First-principles data

With r2SCAN-L, we obtain for orthorhombic Nb3GaN (space group Cmcm, orthorhombic) a density of states within about 0.4 eV of the Fermi level of 0.477 states/eV per atom.

With HSE06, we obtain for neutral antisite germanium on the silicon sublattice (site 1 of 5) in tetragonal Ru8GeSi7 (space group P4/mmm, tetragonal) (periodic cell with 32 atoms) a density of states within about 0.4 eV of the Fermi level of 0.124 states/eV per atom.

Calculations on tetragonal Sc4PS4 (space group I4/m, tetragonal) with LDA yield a density of states within about 0.4 eV of the Fermi level of 0.310 states/eV per atom.

Calculations on the (100) surface of V4Rh5 (space group I4/mmm) (8.0 Å film) with HSE06 yield a density of states within about 0.2 eV of the Fermi level of 0.903 states/eV per atom.

Calculations on a neutral Au vacancy (next to 9 Au and 1 Cu) in SrAu11Cu (space group P-1) (26-atom cell, from the pure elements) with PBEsol yield a formation energy of 0.87 eV.

With PBEsol, we obtain for substitutional bismuth on the tellurium site in a sheet of Ga2S2Te (1 out of 12) a density of states within about 0.4 eV of the Fermi level of 0.231 states/eV per atom.

Calculations on a neutral H interstitial in Cs2MnF2Cl4 (space group I4/mmm) (36-atom cell) with DD-r2SCANH yield a calculated widest gap near the Fermi level of 2.663 eV, a calculated gap between filled and empty levels of 2.663 eV, a net spin moment of the cell of 13 μB and a largest spin moment on one atom of 3.134 μB.

With PBEsol, we obtain for the (11-20) trigonal HfZrN surface (space group P3m1, trigonal) (slab thickness = 11.3 Å) a work function of 3.13 eV.

With PBEsol, we obtain for the (0001) rhombohedral Ti3In2 surface (space group R-3m, rhombohedral) (slab thickness = 4.9 Å) a density of states within about 0.2 eV of the Fermi level of 1.246 states/eV per atom, a spin polarisation near the Fermi level of -21.75 % and a largest spin moment on one atom of 1.037 μB.

With MACE-MPA-0 (machine-learned potential), we obtain for MgCd2ZnO4 (space group C2/m) a formation energy of -1.60 eV/atom.

With PBEsol, we obtain for Sc6AsS5 (space group C2/m) a formation energy of -1.93 eV/atom.

With OFR2, we obtain for KGa (space group Pnma) (remark: doubtful) a density of states within about 0.2 eV of the Fermi level of 0.171 states/eV per atom.

With r²SCAN, we obtain for tetragonal La4Ag2O (space group I4/mmm, tetragonal) a lattice constant a of 5.028 Å and a lattice constant c of 15.27 Å.

With optB86b-vdW, we obtain for Au substituting for Be in orthorhombic BeSiN2 (space group Pna21) (1 in 8) a net spin moment of the cell of 0.999 μB and a largest spin moment on one atom of 0.358 μB.

With r²SCAN, we obtain for tetragonal MnFe4Ni5 (space group P4/m, tetragonal) a magnetic moment of 1.87 μB/atom.

With PET-OMAD-S (machine-learned potential), we obtain for the (11-20) rhombohedral MgS2 surface (space group R-3m, rhombohedral) (slab thickness = 5.9 Å) a surface energy of 0.66 J/m2.

With r²SCAN, we obtain for substitutional chromium on the molybdenum site (site 2 of 2) in hexagonal Mo3VSe8 (space group P-6m2, hexagonal) (1 out of 9) (remark: doubtful) a density of states within about 0.4 eV of the Fermi level of 0.125 states/eV per atom, a spin polarisation near the Fermi level of -25.58 %, a net spin moment of the cell of 2.995 μB and a largest spin moment on one atom of 1.763 μB.

Calculations on monoclinic VSeSH (space group Pm, monoclinic) with HSE06+BSE yield a median energy of the optical transitions of 3.542 eV.

With TASK, we obtain for the (100) tetragonal SrBe2PAs surface (space group I4mm, tetragonal) (slab thickness = 7.4 Å) (remark: doubtful: the cells may differ in a second way, such as a distortion that only some of them made, so their differences needn't come from the stated change) an electron affinity of 2.79 eV.

Calculations on substitutional sulfur on the selenium site (site 4 of 4) in monoclinic PbSnSe2 (space group P2/m, monoclinic) (1 out of 16) with MS0 yield a calculated gap between filled and empty levels of 0.000 eV.

With MACE-MPA-0 (machine-learned potential), we obtain for neutral antisite zirconium on the hafnium sublattice in tetragonal HfZr3CN3 (space group P4mm, tetragonal) (32-atom host supercell, chemical potentials taken from the elemental phases) a formation energy of 0.14 eV.

Calculations on substitutional lutetium on the uranium site (18-fold site) in hexagonal UCo4B (space group P6/mmm, hexagonal) (1 out of 6) with r²SCAN (remark: doubtful) yield a density of states within about 0.4 eV of the Fermi level of 0.928 states/eV per atom, a spin polarisation near the Fermi level of -58.17 %, a net spin moment of the cell of 10.87 μB and a largest spin moment on one atom of 2.244 μB.

Calculations on a neutral C vacancy in KAg3CdC6N6 (space group P312) (34-atom cell) with PBEsol+SOC yield a net spin moment of the cell of 2.027 μB, a largest spin moment on one atom of 1.194 μB and a largest orbital moment on one atom, in size of 0.008 μB.

With LDA, we obtain for β-cobalt a magnetic moment of 1.53 μB/atom. In the lab, Co (Fm-3m) shows a saturation moment per atom of 1.7 μB (fcc, bulk phase value).